Calculated properties

compound & symmetry & case & theory & remark & result \\
\hline
tetragonal Zn$_{2}$SrBa & #123 & neutral Sr-on-Ba antisite, 32 atoms per supercell & r2SCAN meta-GGA & - & density of states within about 0.4 eV of the Fermi level 0.747 states/eV per atom \\
tetragonal AgAu$_{4}$Mn(1 0 1) surface & #123 & 9.4 Å thick & MACE-MPA-0 (machine-learned potential) & not the ground state & surface energy 1.01 J/m² \\
hexagonal Au$_{3}$Mg$_{5}$ & #193 & Cd dopant on a Mg site (8-fold site), on 1 of 20 sublattice sites & DFT (PBEsol) & - & substitution energy 0.37 eV \\
tetragonal Au$_{3}$Mg$_{2}$Ca & #123 & - & mBEEF & - & density of states within about 0.4 eV of the Fermi level 0.355 states/eV per atom \\
orthorhombic HgCd$_{2}$S$_{2}$Se(0 1 0) surface & #44 & 6.3 Å thick & HSE06 hybrid DFT & - & ionization potential 6.05 eV \\
monoclinic Hf$_{2}$N$_{2}$O(0 1 0) surface & #11 & 6.8 Å thick & DFT-LDA & - & ionization potential 4.63 eV \\
rhombohedral AlInAg$_{2}$Sc$_{4}$(10-10) surface & #166 & 7.0 Å thick & r2SCAN meta-GGA & - & density of states within about 0.2 eV of the Fermi level 0.892 states/eV per atom \\
monoclinic RuFe$_{2}$CrTa$_{2}$ & #12 & - & AM05 & - & net moment 0.18 μB per atom \\